LDA gives Hg₂PbS₃ (Cc, #9) a directionally averaged hole effective mass (harmonic mean) of 0.966 mₑ.

SevenNet-l3i5 (machine-learned potential) predicts that Ta₃Te (Pm-3n, #223) has a mean atomic volume of 18.4 Å3/atom.

PBEsol+DMFT predicts that ordered VS₁.₅Te₀.₅ (P3m1, #156) has a maximum long-time d-shell magnetic moment in the paramagnetic phase of 0.861 μB, a maximum short-time (τ = 0) d-shell moment of 2.024 μB and a quasiparticle mass renormalization of 1.701.

WC gives ZrHfN₂O (I4mm, #107) a formation energy per atom of -2.43 eV per atom.

r2SCAN gives AlYSbAsO₈ (I-4m2, #119) a mean atomic volume of 12.2 Å3/atom.

PBEsol predicts that RuSr₂H₆ (Fm-3m, #225) (+3% biaxial strain in the (001) plane, other dimensions held) has a strain energy of 8.255 meV per atom and a mean in-plane stress (negative in compression) of 3.516 GPa.

HSE06 gives GdTeF (P4/nmm, #129) a directionally averaged hole effective mass (harmonic mean) of 0.332 mₑ and a highest spin moment of any atom of 7.007 μB.

PET-OMat-S (machine-learned potential) gives Sc3RuGa2Al3 (P-62m) a mean atomic volume of 17.8 Å3/atom.

HSE12s predicts that InRu₃Y₄ (P4/mmm, #123) has a density of states N(E) averaged over approximately EF ± 0.2 eV of 0.442 states/eV per atom.

HSE06 predicts that Al₂InP₂Sb (Imm2, #44) (on the lattice of InAl2P2As) has a calculated energy gap of 0.69 eV.

PBEsol predicts that ordered Hg₀.₅Zn₀.₅Se (I-42d, #122) has a mean atomic volume of 25.3 Å3/atom.

HSE06+D3(BJ) predicts that Hg₃SbAs₂P₃ (P31m, #157) has a calculated energy gap of 0.00 eV.